First-principles data

According to ωB97M-V/SMD//B3LYP-D4, the first transition state in the aqueous cleavage of the Zn-O bond of Zn(OH)(H2O)2-OIn(OH)2(H2O) (a cluster model of an oxide of In, Ga, Zn or Sn, such as IGZO or ITO) by H2O2 (keeping its O-O bond) (3 further explicit waters, etchant at 1 mol/L, a path on which the metal first binds the new group; at this point: Zn-O forms) has a Wiberg bond order between the central Zn and the leaving O of 0.13, a net atomic charge of the zinc centre from intrinsic atomic orbitals of 1.56 e, a net atomic charge of the leaving O from IAO population analysis of -1.00 e and a Wiberg bond index of the forming Zn–O bond of 0.04.